Task: estimate the r2SCAN result for Ag<sub>7</sub>Zn<sub>2</sub>Ga<sub>2</sub> (Imm2, #44).
Answer: ρ × λ (worst axis) 14.2 ×10⁻¹⁶ Ω m²

Q: What does r2SCAN give for SrCa3Pt (C2)?
A: The ρ × λ (worst axis) is 37.6 ×10⁻¹⁶ Ω m².

Q: What does r2SCAN give for CaPtAl<sub>3</sub> (Pnma, #62)?
A: The ρ × λ (worst axis) is 35.4 ×10⁻¹⁶ Ω m².

Task: estimate the r2SCAN result for Ti<sub>8</sub>MnSn<sub>2</sub> (Immm, #71).
Answer: ρ × λ (worst axis) 44.3 ×10⁻¹⁶ Ω m²

Q: What does r2SCAN give for Sc<sub>12</sub>Ni<sub>5</sub>Sb (Immm, #71)?
A: The ρ × λ (worst axis) is 41.8 ×10⁻¹⁶ Ω m² and the charge-current spin polarization P<sub>j</sub> is -6 %.

Q: What does r2SCAN give for CeRhIrGe<sub>2</sub> (P4/nmm, #129)?
A: The ρ × λ (worst axis) is 58.9 ×10⁻¹⁶ Ω m².

Task: estimate the r2SCAN result for Y3Pt2Zn9 (Immm).
Answer: ρ × λ (worst axis) 34.2 ×10⁻¹⁶ Ω m²

Q: What does r2SCAN give for Ca2Cu3Si (Cm)?
A: The ρ × λ (worst axis) is 34.3 ×10⁻¹⁶ Ω m².